Calculations on the reaction SiClN(C(CH3)(NCH3))(CH3)* → SiN(C(CH3)(NCH3))(CH3)* + Cl* on Si-terminated MnP-type RhSi(011) (axes b < a < c) with harmonic transition-state theory on RPBE//rev-vdW-DF2 (remark: the saddle has no imaginary mode on a rigid slab) yield a log₁₀ of the forward rate constant kf (s⁻¹) at 200 °C of 9.9, a log₁₀ of the forward rate constant kf (s⁻¹) at 300 °C of 10.4, a log₁₀ of the forward rate constant kf (s⁻¹) at 400 °C of 10.7 and a log10 of the reverse reaction rate per site in s⁻¹ at unit coverages and 300 °C of 6.4. With harmonic transition-state theory on RPBE//rev-vdW-DF2, we obtain for CH2C* → CH2* + C* on the Si-terminated C49-TiSi2(021) surface (a < c < b) a log₁₀ of the forward rate constant kf (s⁻¹) at 200 °C of 1.2, a log₁₀ of the forward rate constant kf (s⁻¹) at 300 °C of 3.2, a log₁₀ of the forward rate constant kf (s⁻¹) at 400 °C of 4.7 and a log10 of the reverse reaction rate per site in s⁻¹ at unit coverages and 300 °C of 1.1. Calculations on the reaction CHNH* → CH* + NH* on Mo(321) with harmonic transition-state theory on optB88-vdW//rev-vdW-DF2 (remark: the same calculation in rev-vdW-DF2 missed its lab check on barriers) yield a log₁₀ of the forward rate constant kf (s⁻¹) at 200 °C of 7.6, a log₁₀ of the forward rate constant kf (s⁻¹) at 300 °C of 8.5, a log₁₀ of the forward rate constant kf (s⁻¹) at 400 °C of 9.3 and a log10 of the reverse reaction rate per site in s⁻¹ at unit coverages and 300 °C of -1.1. Calculations on decomposition of adsorbed RhCl(CO)2 to adsorbed RhCl(CO) and adsorbed CO on Rh(111) with 6.0 preadsorbed O atoms per nm² (1.01 nm² cell) with harmonic transition-state theory on optB88-vdW//rev-vdW-DF2 (remark: the same calculation in rev-vdW-DF2 missed its lab check on clean surfaces' barriers; the barrier may be too high, as the path starts above the reactants' lowest state; may be too fast, as any rise to the separated fragments isn't counted) yield a log₁₀ of the forward rate constant kf (s⁻¹) at 200 °C of 8.2, a log₁₀ of the forward rate constant kf (s⁻¹) at 300 °C of 9.0, a log₁₀ of the forward rate constant kf (s⁻¹) at 400 °C of 9.5 and a decadic logarithm of the reactive sticking coefficient at 300 °C in the absence of blocking by the layer of 0.0. With harmonic transition-state theory on r2SCAN+rVV10//rev-vdW-DF2, we obtain for the reaction Al(CH3CH(CH2)CH3)2Cl* → Al(CH3CH(CH2)CH3)2* + Cl* on Al/Ir-terminated IrAl(110) (remark: the same calculation in rev-vdW-DF2 missed its lab check on barriers; an adsorbate has partly split; the saddle has no imaginary mode on a rigid slab; the saddle is mainly another motion than the bond's breaking) a log₁₀ of the forward rate constant kf (s⁻¹) at 200 °C of 11.1, a log₁₀ of the forward rate constant kf (s⁻¹) at 300 °C of 11.3 and a log₁₀ of the forward rate constant kf (s⁻¹) at 400 °C of 11.5. Calculations on loss of one H atom from adsorbed N(CH3)2 to the surface, forming CH3NCH2* and H*, on Si-terminated MoSi2(112) in the tetragonal phase with harmonic transition-state theory on r2SCAN+rVV10//rev-vdW-DF2 (remark: the same calculation in rev-vdW-DF2 missed its lab check on barriers) yield a log₁₀ of the forward rate constant kf (s⁻¹) at 200 °C of 0.9, a log₁₀ of the forward rate constant kf (s⁻¹) at 300 °C of 2.9, a log₁₀ of the forward rate constant kf (s⁻¹) at 400 °C of 4.3 and a log10 of the reverse reaction rate per site in s⁻¹ at unit coverages and 300 °C of 5.4. With harmonic transition-state theory on rev-vdW-DF2, we obtain for scission of surface-bound AlH(CH3)Br into surface-bound AlHBr and CH3 on the Al/Sc termination of Al3Sc(111) (remark: this method missed its lab check on barriers) a log₁₀ of the forward rate constant kf (s⁻¹) at 200 °C of 3.9, a log₁₀ of the forward rate constant kf (s⁻¹) at 300 °C of 5.3, a log₁₀ of the forward rate constant kf (s⁻¹) at 400 °C of 6.4, a log10 of the reverse reaction rate per site in s⁻¹ at unit coverages and 300 °C of 7.3 and a log10 of the reaction probability per gas-surface collision at 300 °C of 0.0. Calculations on H loss from adsorbed NH3 to give NH2* and H* on Ru(0001) after preadsorption of 1.3 C5H5 per nm² (1.59 nm² cell) with harmonic transition-state theory on r2SCAN+rVV10//rev-vdW-DF2 (remark: the same calculation in rev-vdW-DF2 missed its lab check on clean surfaces' barriers) yield a log₁₀ of the forward rate constant kf (s⁻¹) at 200 °C of 2.0, a log₁₀ of the forward rate constant kf (s⁻¹) at 300 °C of 3.9, a log₁₀ of the forward rate constant kf (s⁻¹) at 400 °C of 5.2 and a log10 of the reverse reaction rate per site in s⁻¹ at unit coverages and 300 °C of 0.5. Calculations on the splitting of surface-bound HCl into adsorbed chlorine and hydrogen atoms on Al-terminated Al3Ta(110) with harmonic transition-state theory on rev-vdW-DF2 (remark: this method missed its lab check on barriers) yield a log₁₀ of the forward rate constant kf (s⁻¹) at 200 °C of 11.5, a log₁₀ of the forward rate constant kf (s⁻¹) at 300 °C of 11.6, a log₁₀ of the forward rate constant kf (s⁻¹) at 400 °C of 11.7 and a log10 of the reaction probability per gas-surface collision at 300 °C of -0.3. With harmonic transition-state theory on RPBE//rev-vdW-DF2, we obtain for the breakup of an adsorbed I2 molecule into 2 surface-bound iodine atoms on the Si-terminated (112) face of WSi2 in its tetragonal structure (remark: the saddle is mainly another motion than the bond's breaking) a log₁₀ of the forward rate constant kf (s⁻¹) at 200 °C of 11.4, a log₁₀ of the forward rate constant kf (s⁻¹) at 300 °C of 11.5, a log₁₀ of the forward rate constant kf (s⁻¹) at 400 °C of 11.6, a log10 of the reverse reaction rate per site in s⁻¹ at unit coverages and 300 °C of -5.3 and a log10 of the reaction probability per gas-surface collision at 300 °C of 0.0. Calculations on the elementary step Ta((CH3)3CN)_ad → Ta_ad + (CH3)3CN_ad on silicon-terminated TaSi2(10-12) with harmonic transition-state theory on optB88-vdW//rev-vdW-DF2 (remark: the same calculation in rev-vdW-DF2 missed its lab check on barriers) yield a log₁₀ of the forward rate constant kf (s⁻¹) at 200 °C of 1.6, a log₁₀ of the forward rate constant kf (s⁻¹) at 300 °C of 3.6, a log₁₀ of the forward rate constant kf (s⁻¹) at 400 °C of 5.0 and a log10 of the reverse reaction rate per site in s⁻¹ at unit coverages and 300 °C of 9.4. Calculations on H loss from cyclo[CH(O)CHCH2CH2CHCH]* to the surface, giving cyclo[CH(O)CHCH2CHCHCH]* + H*, on Ir(211) with harmonic transition-state theory on optB88-vdW//rev-vdW-DF2 (remark: the same calculation in rev-vdW-DF2 missed its lab check on barriers) yield a log₁₀ of the forward rate constant kf (s⁻¹) at 200 °C of 10.4, a log₁₀ of the forward rate constant kf (s⁻¹) at 300 °C of 10.8, a log₁₀ of the forward rate constant kf (s⁻¹) at 400 °C of 11.1 and a log10 of the reverse reaction rate per site in s⁻¹ at unit coverages and 300 °C of 4.2.